DFT results

At the HSE06 level, Sn$_2$GeSi$_2$C [No. 8] shows an energy of mixing from Ge3Si2C and Sn3Si2C in the Imm2 structure of 101.2 meV/atom.